Simulation summary

Task: estimate the HISS result for Cu on Si's site in 3C-SiC (F-43m) (net spin 3 μB at charge 0 and 2 μB at charge -1) (remark: the spin is unsure; such values missed their lab check).
Answer: relaxation energy in charge state 0, from the equilibrium geometry of charge state -1 0.30 eV, Huang–Rhys S of the final charge state 0 after a vertical transition at the geometry of charge state -1 5.5, effective phonon energy ħΩ in charge state 0, along the 0/-1 configuration coordinate 46 meV, relaxation energy in charge state -1, from the equilibrium geometry of charge state 0 0.30 eV, Huang–Rhys S of the final charge state -1 after a vertical transition at the geometry of charge state 0 5.2 and effective phonon energy ħΩ in charge state -1, along the 0/-1 configuration coordinate 48 meV

Task: estimate the rev-vdW-DF2 result for the band of the Hf-O stretch of OH bonded to two Hf (mixed with the bend of OH bonded to two Hf; the higher in wavenumber of 2 such; one mode per cell) at the reacting site before the step O-H* + O-Hf(OH)3* → (O)2Hf(OH)2* + H2O (earlier: HfCl4 binds at O-H and loses Cl as HCl, then H2O replaces the grafted group's Cl with OH, releasing HCl (three times)) on hydroxylated monoclinic HfO2(-111) with terminal and bridging OH densities of 2.3 and 2.3 nm⁻² respectively (in-plane cell area of 1.3 nm²) (remark: such values missed their lab check in r2SCAN+rVV10; less sure, as it couples to atoms that were held).
Answer: harmonic frequency ω 496 cm-1